DFT results

Calculations on antipolar orthorhombic (Pbca) ZrO₂ doped with 6.25 cat.% Ce (clamped to the polar phase's (111) plane at +1% biaxial strain, in its own lowest orientation, one quasi-random Zr30Ce2O64 cell) with HSE06 on r2SCAN+rVV10 geometries (remark: not checked against measurements) yield an energy difference from the polar Pca2_1 film, E − E_film(Pca2_1) of 0.7 meV per formula unit.
Calculations on initially bare tetragonal SrTiO3(001), TiO2-ended, after replacing 7.4 O per nm² by S (1.21 nm² cell) with r2SCAN+rVV10 (remark: a rebuilt layer, which a real surface needn't reach; from a provisional projection) yield an average Ti-O back-bond ICOHP before surface modification (bonds that stay intact, surface Ti that receives 1 added S) of -4.85 eV and a mean ICOHP of the intact Ti–O back bonds after modification, for surface Ti bonded to 1 added S of -4.86 eV.
With r2SCAN-D4/SMD//B3LYP-D4, we obtain for Si–N bond cleavage by aqueous OH⁻ in the silicon nitride cluster model Si(OH)₃-NHSiF₃ (3 further explicit waters, etchant at 1 mol/L, associative path) (remark: this method missed its lab check; ωB97M-V's Si-N barriers are far below those from measured etch rates) a largest free energy barrier at 25 °C measured from the reactants or any preceding minimum of 63.4 kJ/mol and a log₁₀(k_TST/s⁻¹) per bond (25 °C, [etchant] = 1 M) of 1.7.
Calculations on RhH(PF3)4 adsorbed on Rh(111) precovered with 5.7 CO per nm² (1.57 nm² cell) with rev-vdW-DF2 yield a net Bader charge of the adsorbate of -0.23 e, a work function shift upon adsorption of -0.28 eV and a largest harmonic frequency of the adsorbed species of 1249 cm^-1.
With hybrid DFT (HSE06), we obtain for the V(N)-C(Si) associate in β-trisilicon tetranitride (P6₃/m, #176) (on the N site with 3 Si neighbours at a mean 1.73 Å, net spin 0 μB at charge +1 and 1 μB at charge 0) a (+1/0) donor level above the valence band of 3.11 eV and a (+1/0) donor level below the conduction band of 2.66 eV.
With LAK on r2SCAN geometries, we obtain for an O atom (bonded to 2 In and 1 Zn at 1.90 to 2.04 Å) in amorphous In-Ga-Zn oxide (In:Ga:Zn = 2:1:2) (defect-free, quenched sample 6) (remark: such values missed their lab check; a learned potential made the glass) an oxygen-17 quadrupolar coupling C_Q of 3.70 MHz.
Calculations on InAlP₂:Zn (P-4m2, 12.5% of Al sites, [Zn] = 1.4×10²¹ cm⁻³) (ordered alloy, periodic array of neutral dopants, at the undoped r2SCAN lattice, no spin-orbit coupling) with TASK on r2SCAN geometries (remark: not checked against measurements) yield a valence band maximum relative to the Fermi level in the undoped crystal with the same hole density and a uniform neutralising background of 0.303 eV.
Calculations on a 4-atom Nb cluster on bare AlN(10-10) (lowest form found, unreacted with the surface) with r2SCAN+rVV10 (remark: this method missed its lab check; the flat form isn't level) yield an E_b/n relative to isolated adatoms (positive = attractive) of 1.32 eV, a detachment energy of one atom to an isolated adatom of 1.79 eV, an E/atom above the bulk metal of 1.71 eV, a binding energy per atom relative to free atoms (positive = bound) of 5.05 eV and an E_2 + E_2 − E_N (adsorbed clusters, N the total number of atoms) of 2.86 eV.
With r2SCAN+rVV10//rev-vdW-DF2, we obtain for Al(CH3)3I adsorbed on Al/Cu-terminated η2-CuAl(001) (axes b < c < a) (remark: the same calculation in rev-vdW-DF2 missed its lab check) a formation energy w.r.t. Al(s) + CH₄(g) + HI(g) + H₂(g) of -0.78 eV.
Calculations on atomic site-swapping disorder in rhodium monosilicide (Pnma, #62) (long-range order parameter 0.50, where 1 is ordered and 0 random) with LDA on PBEsol geometries (remark: the lattice partly rebuilt itself on relaxing; a cell changed shape, which a film might not allow; not fully relaxed) yield an electronic density of states at the Fermi energy, N(E_F) of 0.38 states/(eV atom) and an energy per atom relative to the perfect crystal of 0.284 eV/atom.
With r2SCAN+rVV10, we obtain for the etch step (*Ge)3GeF + Cl2(g) → (*Ge)2GeClF + *GeCl (Cl2 breaking the Ge-Ge back bond) on Ge(111), with one F on each top Ge atom (1.25 nm² cell) (remark: not checked against measurements; a ligand bridges two atoms, which the equation doesn't show; other bonds change too) a reaction energy ΔE_r from the isolated reactants to the product of -1.15 eV.
With HSE06 ΔSCF, we obtain for an added P atom (bonded to 2 Si at 2.23 to 2.24 Å and 1 Al at 2.64 Å; 0.5 Å into the Si from the interface) at a Si dangling bond (backed by two Si and one O) with P in place of the Si (charge -2; 0.5 Å into the Si from the interface) in a stack of Al₂O₃ on (001) silicon (remark: atoms' shifts narrowly missed their lab check; one small model of the interface; includes a wider rearrangement of the stack; the defect has rebonded away from its first site) a Si-VBM-referenced P 2p3/2 binding energy E_b with single-line calibration to experiment of 126.71 eV.
Calculations on the Sr(Hf)-Sc(Hf) associate in hafnium zirconate (Pc, #7) (polar orthorhombic phase, Hf and Zr in alternate (001) planes, charge 0, spin 1/2, about C1 symmetry, nucleus: Zr with 7 O at 2.02 to 2.32 Å, 2.12 Å from the atom with the most spin) with r2SCAN on HSE06 geometries (remark: a lower, rearranged state exists) yield an e²qQ/h (⁹¹Zr) of -22.6 MHz and a net unpaired spin inside the atomic Voronoi polyhedron of -0.011 electrons.
With DFT (r2SCAN), we obtain for a Ga atom (bonded to 5 O; 3.66 Å from the defect) at interstitial H (charge +1; as a hydroxyl; nearest metals Ga at 2.4 Å, Ga at 2.4 Å, Ga at 2.7 Å, In at 3.1 Å and Ga at 3.1 Å) in In-Ga-Zn oxide (amorphous, 1:4:1 metal atomic ratio) (remark: such values missed their lab check; a learned potential made the glass) a NQCC C_Q for Ga-71 of 19.1 MHz and an electric field gradient asymmetry parameter of 0.60.
Calculations on the reaction H2S(g) → S(surface) + H2(g) on Ir(100) + 0.9 S/nm² (adsorbed on the bare surface) (1.18 nm² cell) with r2SCAN+rVV10 (remark: this method missed its lab check) yield a mean differential reaction energy over the range from zero to this coverage of -3.00 eV.
With hybrid DFT (HSE06), we obtain for the Hᵢ-Y(Zr) associate in zircon (ZrSiO₄) (charge -1, spin 1/2, about C1 symmetry, nucleus: Zr with 8 O at 2.16 to 2.35 Å and 1 H at 2.55 Å, with the most spin) (remark: hardly checked against measurements for such a metal; this charge is never the stable one; much of the isotropic part may be the PAW potential's error; the isotropic part is numerically unsure by about 3 MHz; the orbital term is left out, and may be large; the isotropic part lacks core polarization) an A(⁹¹Zr) principal value (smallest in magnitude) of 129 MHz, an intermediate-magnitude principal value of the ⁹¹Zr hyperfine tensor of 139 MHz and a ⁹¹Zr principal hyperfine coupling constant of largest magnitude of 214 MHz.
With optB88-vdW//rev-vdW-DF2, we obtain for the reaction Cu(acac)2* → Cu(acac)* + acac* on Al-terminated θ-CuAl2(001) (acac: acetylacetonate) (remark: the same calculation in rev-vdW-DF2 missed its lab check; the surface itself rearranges; the saddle has no imaginary mode on a rigid slab; it probably has a faster way to split; an earlier saddle may be higher) an activation energy from the adsorbed reactant of 0.45 eV.
Calculations on a random atom in amorphous In2O3 (defect-free) with r2SCAN ΔSCF (remark: not checked against measurements; a learned potential made the glass) yield an In 3d core-level shift (CLS) averaged over 14 sites and referenced to the mean In binding energy in the defect-free film of 0.01 eV, an In 3d BE shift vs. the defect-free film's In mean (lowest of 14 sites) of -0.31 eV, a highest of 14 site-resolved indium 3d binding-energy shifts, with the indium mean in the defect-free film taken as zero of 0.35 eV, a 1-standard-deviation spread of the In 3d XPS chemical shift over 14 sites of 0.18 eV, an O 1s core-level shift (CLS) averaged over 56 sites and referenced to the mean O binding energy in the defect-free film of 0.02 eV and an O 1s BE shift vs. the defect-free film's O mean (lowest of 56 sites) of -0.59 eV.
With DFT (r2SCAN), we obtain for Sb(Zn) in zinc telluride (net spin 1 μB at charge 0 and 0 μB at charge -1) (remark: this method missed its lab check) a (0/−1) acceptor level above the valence band of 1.36 eV and a (0/−1) acceptor level below the conduction band of 0.44 eV.
With r2SCAN+rVV10, we obtain for a 6-atom Sb cluster on bare rutile TiO2(110) (unreacted with the surface) (remark: this method missed its lab check; depends on the slab's thickness) a flat-lying to heaped or upright conversion energy of -0.91 eV.
With DFT (r2SCAN), we obtain for the •Si≡O3 defect near the interface of SiO₂ on Si-strained Si₀.₇₅Ge₀.₂₅(110) (4.3 Å into the amorphous SiO2 from interface 2, total charge 0, reaction: Si-H + HCl → Si-Cl + H2) (remark: one path at one site in one model; not checked against measurements) a transition-state energy relative to the isolated neutral passivated site and gas-phase HCl of 1.98 eV, a FS energy vs. lone neutral passivated center and HCl(g) of -0.53 eV and a reaction energy for infinitely separated reactants and products of -0.64 eV.
With DFT (r2SCAN), we obtain for Li(Al) in AlMo₃ (Pm-3n, #223) a Bader charge on Li of 0.81 e, a Li magnetic moment of 0 Bohr magnetons, an Ω_rel of -2.2 Å^3 and a shortest Li-Mo interatomic distance of 2.75 Å.
With DFT (r2SCAN), we obtain for an O atom (bonded to 2 In and 1 Ga; 3.61 Å from the defect) at an O vacancy (charge +2; the missing O was bonded to 1 In and 2 Ga; nearest metals Ga at 2.2 Å, Ga at 2.3 Å, In at 2.5 Å, Ga at 2.8 Å and Ga at 3.6 Å) in amorphous In-Ga oxide (In:Ga = 1:1) (remark: such values missed their lab check; a learned potential made the glass) an oxygen-17 quadrupolar coupling C_Q of 3.94 MHz and an electric field gradient asymmetry parameter of 0.64.
Calculations on Ni(B) in cubic boron nitride (net spin 2 μB at charge -1 and 1 μB at charge -2) with DD-r2SCAN (remark: such values missed their lab check) yield a photon energy of vertical emission on electron capture at charge -1, if radiative of 0.46 eV, a Franck-Condon photoionization energy for electron release from charge -2 of 1.39 eV, a classical (Franck-Condon) emission energy for radiative hole capture at charge -2 of 5.28 eV and a vertical optical transition energy for hole ionization at q = -1 of 6.22 eV.
With r2SCAN on HSE06 geometries, we obtain for the Y(Zr)-Si(Zr) associate in monoclinic zirconium oxide (P2₁/c, #14) (charge 0, spin 1/2, about C1 symmetry, nucleus: Zr with 7 O at 2.03 to 2.28 Å, 4.24 Å from the atom with the most spin) (remark: a lower, rearranged state exists; the isotropic part is numerically unsure by about 3 MHz; the isotropic part lacks core polarization; in a test radical the isotropic part was over 25% off the all-electron value) a ⁹¹Zr isotropic hyperfine coupling constant of -24.4 MHz.
Calculations on the reaction MeOH → OMe* + H* (dissociative adsorption) on bare WO₃(001) in the monoclinic phase (1.08 nm² cell) with transition-state theory on RPBE//r2SCAN+rVV10 (remark: r2SCAN+rVV10 missed its lab check on barriers; the saddle may be that of another motion) yield a log10 of the rate in s⁻¹ per unoccupied site for gas-phase reactant at 1 Torr crossing the barrier at 200 °C of -11.4, a log10 of the rate in s⁻¹ per unoccupied site for gas-phase reactant at 1 Torr crossing the barrier at 300 °C of -9.2, a log10 of the rate in s⁻¹ per unoccupied site for gas-phase reactant at 1 Torr crossing the barrier at 400 °C of -7.7, a log k (base 10, s⁻¹) referenced to the adsorbed state, T = 100 °C of -5.9, a log k (base 10, s⁻¹) referenced to the adsorbed state, T = 200 °C of -1.9 and a log k (base 10, s⁻¹) referenced to the adsorbed state, T = 300 °C of 0.7.
Calculations on the reaction P=O + HCl → P(Cl)-OH of one molecule with one P=O bond in BPSG oxide with atomic ratios B/Si = 3/14 and P/Si = 2/14 (simulation cell Si₂₈B₆P₄O₇₅) (at one 1.45 Å bond picked for a low transition state, with the attacked P bonded to 4 O, and the double bond's O to 1 P, before the molecule comes) with r2SCAN+rVV10 (remark: the glass is a bond-switching model) yield a net charge on the attacked P by Bader partitioning of 3.77 e and a Bader charge on the O atom of the double bond of -1.46 e.
Calculations on splitting of Si(CH₃)₂(OH)–OSi(OH)₃ (a cluster mimicking low-k organosilica) at the Si–O bond by H₂PO₄⁻ under aqueous conditions (3 further explicit waters, etchant at 1 mol/L, associative path) with ωB97M-V/C-PCM//B3LYP-D4 (remark: this method missed its lab check; in ωB97M-V/SMD it lies below a neighboring minimum, so is no barrier from that side) yield a G(TS1) − G(separated reactants) for Si–O bond formation with H transfer at 25 °C of 85.5 kJ/mol.
Calculations on the aqueous cleavage of the Sn-O bond of Sn(OH)3-OIn(OH)2(H2O) (a cluster model of an oxide of In, Ga, Zn or Sn, such as IGZO or ITO) by F⁻ (3 further explicit waters, etchant at 1 mol/L, a path on which the metal first binds the new group) with r2SCAN-D4/SMD//B3LYP-D4 (remark: this method missed its lab check; includes the metal's uptake of water; the metal may hold too few waters; forms with a further bridge, which can be much lower, were left out) yield a Gibbs free energy of the reactant complex relative to the separated reactants at 25 °C of -96.6 kJ/mol, a Gibbs free energy of the first transition state (Sn-F bond formation) relative to the separated reactants at 25 °C of -58.1 kJ/mol, a ΔG of the intermediate vs. separated reactants (bond intact, new ligand other than H2O on the metal, 25 °C) of -116.5 kJ/mol and a relative Gibbs energy of the post-reaction complex (25 °C, separated reactants as zero) of -90.4 kJ/mol.
With harmonic transition-state theory on rev-vdW-DF2, we obtain for the formation of SiCl* and Cl* from adsorbed SiCl₂ on (010)-oriented ScSi with Sc/Si surface termination (Miller indices for c < a < b) (remark: this method missed its lab check on barriers; the saddle is mainly another motion than the bond's breaking) a log10(k_f/s⁻¹) at 200 °C of 12.3, a log10(k_f/s⁻¹) at 300 °C of 12.3 and a log10(k_f/s⁻¹) at 400 °C of 12.3.
Calculations on Cl adatom on Cl-precovered (9.5 per nm²), Si-terminated NiSi₂(111) (1.15 nm² cell) with rev-vdW-DF2 (remark: the surface itself rearranges) yield a d_min(Cl–Si), adsorbate Cl to surface Si of 2.17 Å and a d_min(Cl–Ni), adsorbate Cl to surface Ni of 2.28 Å.
Calculations on S on C's site next to interstitial F in 4H-SiC (P63mc) (4H polytype, charge +1, on the C site with 4 Si at 1.88 to 1.90 Å, atom: F with 3 Si at 1.91 to 1.93 Å, 1 S at 2.23 Å and 5 C at 2.29 to 2.35 Å, part of the defect) with DFT (r2SCAN) yield a ground-state Bader charge of F of -0.95 e.